DFT results

hexagonal diamond silicon, +0.5% uniaxial deformation along [11-20]; DFT (PBEsol); polycrystalline P-wave velocity 8.644 km s⁻¹; S-wave velocity of the polycrystalline material 5.107 km s⁻¹; Θ_D (elastic) 619.7 K [observed: unstrained Si (Fd-3m): longitudinal speed of sound = 9.1 km/s; unstrained Si (cubic, Fd-3m): transverse speed of sound = 5.344 km/s (0 K); unstrained Si (diamond, Fd-3m): Debye temperature = 640 K (300 K)]